Compound & Space group & Method & Mean bond length at the Lu site for 6-fold coordination [Å] & Mean bond length at the Sc site for 6-fold coordination [Å] \\
\hline
La2LuScO6 & P21/c & hybrid DFT (HSE06) & 2.209 & 2.117 \\